Li3IrAl2 in P-3m1, #164 / r²SCAN / E_f: -0.48 eV/atom
NiSiAs in Pbca, #61 / r²SCAN / E_f: -0.23 eV/atom
LiPbF3 in R3c, #161 / r²SCAN / E_f: -2.79 eV/atom
Na3PO2S2 in P21/c, #14 / r²SCAN / E_f: -1.73 eV/atom